Simulation summary

DyRh2In in No. 225 was studied in DFT-PBE, where its G equals 51.5 GPa and its Young's modulus equals 136 GPa.
Within DFT-r2SCAN, LaIrSe3 in Pnma is found to have a density of 8.37 g/cc and a cohesive energy Ec of 4.94 eV atom⁻¹.
U3P3S in No. 161 was studied in DFT-r2SCAN, where its max. atomic moment equals 2.12 Bohr magnetons, its saturation magnetisation μ_0M_s equals 0.56 T, its modulus of the electron spin polarization P(EF) equals 100 % and its energy of the lowest non-ferromagnetic order relative to the ferromagnetic state equals 67 meV per magnetic atom.
Within vdW-DF3-opt2, lanthanum sulfide bromide in No. 14 is found to have a density of 4.79 g/cc and a decomposition energy (negative if stable) of 4 meV per atom. Measurements on LaSBr (CeSI type, orthorhombic, Pbca) find a density of 4.72 g/cm³ (X-ray density).
BaRh3Pb2 in No. 59 was studied in DFT-r2SCAN, where its cell volume per atom equals 22.3 Å^3/atom.
Within DFT-PBE, Zr3V5N4 in Pmm2 is found to have a max. atomic moment of 0.80 Bohr magnetons, a saturation magnetisation μ_0M_s of 0.00 T, a modulus of the electron spin polarization P(EF) of 0.0 % and an energy of the lowest non-ferromagnetic order relative to the ferromagnetic state of -27 meV per magnetic atom.
SeOCl2 in No. 2 was studied in r²SCAN+rVV10, where its density equals 2.86 g/cc, its decomposition energy (negative if stable) equals 8 meV per atom and its cohesive energy Ec equals 2.64 eV atom⁻¹.
Within rev-vdW-DF2, BeSnF4 in No. 13 is found to have a magnetic moment per atom of 0.00 μB per atom.
ThRu3B2 in No. 191 was studied in DFT-r2SCAN, where its G equals 110 GPa and its Young's modulus equals 286 GPa.
Ca2LuRh2 in No. 71 was studied in DFT-PBE, where its cell volume per atom equals 23.8 Å^3/atom.
Within DFT-r2SCAN, GdCo2Ni4Si4 in No. 38 is found to have a magnetic moment per atom of 0.74 μB per atom.
Within r²SCAN+rVV10, SrZrSe2S in No. 62 is found to have a density of 4.93 g/cc, a decomposition energy (negative if stable) of -11 meV per atom and a cohesive energy Ec of 5.26 eV atom⁻¹.
EuSi2O5 in No. 15 was studied in DFT-PBE, where its magnetic moment per atom equals 0.87 μB per atom.
Within r²SCAN+U, nickel trifluoride in No. 149 is found to have a max. atomic moment of 1.71 Bohr magnetons, a saturation magnetisation μ_0M_s of 0.00 T and an energy of the lowest non-ferromagnetic order relative to the ferromagnetic state of -4.5 meV per magnetic atom.
Within DFT-r2SCAN, calcium metaborate in No. 5 is found to have a density of 2.73 g/cc, a decomposition energy (negative if stable) of 31 meV per atom and a cohesive energy Ec of 6.59 eV atom⁻¹. When CaB2O4 (calciborite, Pccn) is measured, the density is 2.88 g/cm³ (directly measured, natural mineral).
Mg4CoNi3Si4 in No. 6 was studied in derived from the RPA on formation and cohesion (on PBEsol's orbitals), where its RPA formation energy per Mg atom equals -1.17 eV.
LiCaAu2P2 in No. 164 was studied in DFT-r2SCAN, where its heat of formation equals -0.71 eV atom⁻¹.
Within DFT-r2SCAN, YbIr2 in No. 227 is found to have a heat of formation of -0.73 eV atom⁻¹.
Li2SrTiO4 in No. 107 was studied in r²SCANh, where its cell volume per atom equals 11.7 Å^3/atom.
Within DFT-r2SCAN, NaReO(PO4) in C2/c is found to have a density of 5.68 g/cc, a decomposition energy (negative if stable) of 60 meV per atom and a cohesive energy Ec of 5.34 eV atom⁻¹.
Within DFT-r2SCAN, PtGeS in Pmn21 is found to have a density of 9.39 g/cc and a cohesive energy Ec of 4.82 eV atom⁻¹.
Cd2CoO4 in No. 74 was studied in r²SCAN+U, where its heat of formation equals -1.06 eV atom⁻¹.
lanthanum fluoride in No. 62 was studied in DFT-r2SCAN, where its density equals 5.69 g/cc, its decomposition energy (negative if stable) equals 12 meV per atom and its cohesive energy Ec equals 6.14 eV atom⁻¹. In the lab, LaF3 (P-3c1) shows a density of 5.941 g/cm³ (single crystal, 299 K) and a cohesive energy of 6.13 eV per atom (heats of formation).
Within DFT-r2SCAN, half-Heusler HfIrSb in No. 216 is found to have a G of 79 GPa and a Young's modulus of 204 GPa.